WC predicts that a (010)-oriented surface of GaNbO₄ (Pnc2) (film thickness 9.3 Å) has an E_vac − E_CBM of 5.26 eV.
r2SCAN+D4 predicts that the (110) surface of LaBrI2 (P21/m) (11.6 Å film) has an E_vac − E_CBM of 4.06 eV.
MS-B86bl gives a (10-10)-oriented surface of Sr₂CdO₃ (P-3m1) (film thickness 12.3 Å) an E_vac − E_CBM of 1.95 eV.
DFT-HSE06 predicts that a (100)-oriented surface of ramsdellite TiO₂ (Pnma) (film thickness 4.7 Å) has an E_vac − E_CBM of 4.27 eV. Measurements on TiO2 (rutile, P42/mnm) find an electron affinity of 4 eV (single crystal, derived from Au barrier height, assuming effective mass 9 m0, Au Schottky barrier).
DFT-r2SCAN gives a (010)-oriented surface of YbBr₂ (Pnnm) (film thickness 13.5 Å) (remark: 4f levels left out) an E_vac − E_CBM of 2.54 eV.
r2SCAN+SOC gives a (010)-oriented surface of Sr₂SbSnP (P2₁/m) (film thickness 13.2 Å) an E_vac − E_CBM of 3.45 eV.
HISS gives the neutral Se vacancy (V_Se) in a sheet of ordered InSe₀.₅S₀.₅ (32-atom supercell) (remark: doubtful) an E_vac − E_CBM of 4.44 eV.
PBEsol+U predicts that a (10-10)-oriented surface of α-UO₃ (P-3m1) (film thickness 13.0 Å) has an E_vac − E_CBM of 5.31 eV.
HSEsol gives a (11-20)-oriented surface of NaLiBe₂P₂ (P-3m1) (film thickness 3.6 Å) an E_vac − E_CBM of 2.04 eV.
PBEsol+D3(BJ) gives a (11-20)-oriented surface of CsKCd₂P₂ (P-3m1) (film thickness 8.8 Å) an E_vac − E_CBM of 2.53 eV.
BEEF-vdW predicts that a (11-20)-oriented surface of Al₄P₂AsSb (P3m1) (film thickness 10.0 Å) has an E_vac − E_CBM of 4.03 eV.
r2SCAN+rVV10 predicts that a (100)-oriented surface of ordered Hg₀.₅Zn₀.₅Te (Pmn2₁) (film thickness 4.4 Å) has an E_vac − E_CBM of 3.48 eV.
HISS+SOC gives a (10-11)-oriented surface of Hf₂CN₄ (P-3m1) (film thickness 8.5 Å) an E_vac − E_CBM of 2.14 eV.
DFT-r2SCAN predicts that a (001)-oriented surface of PbZrO₃ (P2₁/c) (film thickness 11.3 Å) has an E_vac − E_CBM of 2.34 eV.
rev-vdW-DF2 predicts that a (11-20) film of SrAlSiH (about 8 Å thick, with Br for the outermost H) has an E_vac − E_CBM of 3.85 eV.
DFT-PBEsol predicts that a (110)-oriented surface of orthorhombic PbCl₂ (film thickness 5.4 Å) has an E_vac − E_CBM of 3.18 eV.
optB88-vdW gives a (10-10)-oriented surface of Rb₂AuCl (R-3m) (film thickness 6.8 Å) an E_vac − E_CBM of 3.40 eV.
DFT (LDA) gives a freestanding sheet of CaTlSCl (R3m) (2 layers thick) (remark: doubtful) an E_vac − E_CBM of 6.22 eV.
MS0 gives a freestanding sheet of SrBi₂O₄ (R-3m) (2 layers thick) an E_vac − E_CBM of 1.94 eV.
r2SCAN+D3(BJ) predicts that a sheet of In2Te3 (P1) (1 layer) has an E_vac − E_CBM of 4.16 eV.
DFT-HSE06 predicts that the (110) surface of CaV3O8 (C2/m) (9.3 Å film) has an E_vac − E_CBM of 4.07 eV.
DFT-PBEsol predicts that a (100)-oriented surface of GdCuO₃ (Pnma) (film thickness 6.2 Å) has an E_vac − E_CBM of 5.52 eV.
DFT-HSE06 gives the (100) surface of LaSeCl (Pnma) (11.3 Å film) an E_vac − E_CBM of 4.17 eV.
DFT-HSE06 gives the (001) surface of beta-CsBiS2 (P21/c) (10.8 Å film) an E_vac − E_CBM of 2.23 eV.
TM gives a (100)-oriented surface of perovskite LuGaO₃ (film thickness 11.0 Å) an E_vac − E_CBM of 3.67 eV.
DFT-PBEsol gives a (11-20)-oriented surface of Cd₂Hg₂STe₃ (R3m) (film thickness 4.5 Å) an E_vac − E_CBM of 3.74 eV.
DFT-r2SCAN predicts that a (100)-oriented surface of CsAlCl₄ (Pnma) (film thickness 11.6 Å) has an E_vac − E_CBM of 1.23 eV.
DFT-PBEsol gives the (100) surface of AgBO2 (C2/c) (8.7 Å film) an E_vac − E_CBM of 5.18 eV.
DFT-PBEsol predicts that a (100) film of BaAl2S4 (about 8 Å thick (on the ordered crystal's own axes), with O for the outermost S) has an E_vac − E_CBM of 2.47 eV.
HSE12 gives a (010)-oriented surface of In₂AlP₃ (Cm) (film thickness 18.3 Å) an E_vac − E_CBM of 3.92 eV.
GAM predicts that a freestanding sheet of Ge₆SnSe₈ has an E_vac − E_CBM of 4.48 eV.
vdW-DF3-opt1 gives a (11-20)-oriented surface of YAgS₂ (P3m1) (film thickness 6.0 Å) an E_vac − E_CBM of 3.23 eV.